Simulation summary

[harmonic transition-state theory on optB88-vdW//rev-vdW-DF2] reaction Ti(C6H6)* → Ti(cyclo[CCHCHCHCHCH])* + H* on Si-terminated C54-TiSi2(111) (remark: the same calculation in rev-vdW-DF2 missed its lab check on barriers; the barrier may be too low, as DFT didn't follow the whole path): decadic logarithm of the forward rate coefficient in s⁻¹ at 200 °C = -6.6, decadic logarithm of the forward rate coefficient in s⁻¹ at 300 °C = -3.3, decadic logarithm of the forward rate coefficient in s⁻¹ at 400 °C = -1.0, log10(k_rev/s⁻¹) at 300 °C, per site at unit coverages = 1.0
[harmonic transition-state theory on optB88-vdW//rev-vdW-DF2] Ta(CH₃O)₅(a) + H(a) → Ta(CH₃O)₄(a) + CH₃OH(a) on Al₃Ta(110) (Al-terminated) (remark: the same calculation in rev-vdW-DF2 missed its lab check on barriers): log10 of the forward rate constant in site⁻¹ s⁻¹ at 200 °C and unit coverages = -5.0, log10 of the forward rate constant in site⁻¹ s⁻¹ at 300 °C and unit coverages = -1.8, log10 of the forward rate constant in site⁻¹ s⁻¹ at 400 °C and unit coverages = 0.5, log10(k_rev/s⁻¹) at 300 °C, per site at unit coverages = 6.0
[harmonic transition-state theory on RPBE//rev-vdW-DF2] the reaction SiOC(CH3)(CHC(CH3)(O))* → acac* + Si* on Ru/Si-terminated CsCl-type RuSi(110), acac: acetylacetonate: decadic logarithm of the forward rate coefficient in s⁻¹ at 200 °C = -1.9, decadic logarithm of the forward rate coefficient in s⁻¹ at 300 °C = 0.5, decadic logarithm of the forward rate coefficient in s⁻¹ at 400 °C = 2.3, log10(k_rev/s⁻¹) at 300 °C, per site at unit coverages = 8.8
[harmonic transition-state theory on r2SCAN+rVV10//rev-vdW-DF2] the reaction MoO(OH)* + H* → MoO* + H2O* on Mo(321) (remark: the same calculation in rev-vdW-DF2 missed its lab check on barriers; only an estimate, as no saddle converged): log10 of the forward rate constant in site⁻¹ s⁻¹ at 200 °C and unit coverages = -3.2, log10 of the forward rate constant in site⁻¹ s⁻¹ at 300 °C and unit coverages = -0.3, log10 of the forward rate constant in site⁻¹ s⁻¹ at 400 °C and unit coverages = 1.6, log10(k_rev/s⁻¹) at 300 °C, per site at unit coverages = 11.3
[harmonic transition-state theory on RPBE//rev-vdW-DF2] CHNH₂* dissociation into NH₂* and CH* on Ru(0001): decadic logarithm of the forward rate coefficient in s⁻¹ at 200 °C = 5.3, decadic logarithm of the forward rate coefficient in s⁻¹ at 300 °C = 6.8, decadic logarithm of the forward rate coefficient in s⁻¹ at 400 °C = 7.9, log10(k_rev/s⁻¹) at 300 °C, per site at unit coverages = -0.3
[harmonic transition-state theory on optB88-vdW//rev-vdW-DF2] *SiClF₂ → *SiF₂ + *Cl on the Co/Si-terminated CoSi(100) facet (remark: the same calculation in rev-vdW-DF2 missed its lab check on barriers): decadic logarithm of the forward rate coefficient in s⁻¹ at 200 °C = 11.4, decadic logarithm of the forward rate coefficient in s⁻¹ at 300 °C = 11.7, decadic logarithm of the forward rate coefficient in s⁻¹ at 400 °C = 11.9, log10(k_rev/s⁻¹) at 300 °C, per site at unit coverages = 12.8
[harmonic transition-state theory on r2SCAN+rVV10//rev-vdW-DF2] H-transfer step from adsorbed CNH to the Rh(111) surface, CNH* → CN* + H* (remark: the same calculation in rev-vdW-DF2 missed its lab check on barriers; the slab's lower magnetic state isn't used): decadic logarithm of the forward rate coefficient in s⁻¹ at 200 °C = 3.9, decadic logarithm of the forward rate coefficient in s⁻¹ at 300 °C = 5.6, decadic logarithm of the forward rate coefficient in s⁻¹ at 400 °C = 6.7, log10(k_rev/s⁻¹) at 300 °C, per site at unit coverages = 5.4
[harmonic transition-state theory on rev-vdW-DF2] the reaction H2* → 2 H* on Si-terminated Mo3Si(110) (remark: this method missed its lab check on barriers): decadic logarithm of the forward rate coefficient in s⁻¹ at 200 °C = 10.7, decadic logarithm of the forward rate coefficient in s⁻¹ at 300 °C = 11.1, decadic logarithm of the forward rate coefficient in s⁻¹ at 400 °C = 11.3, log10(k_rev/s⁻¹) at 300 °C, per site at unit coverages = 13.1, log10 of the reactive sticking coefficient at 300 °C = -1.1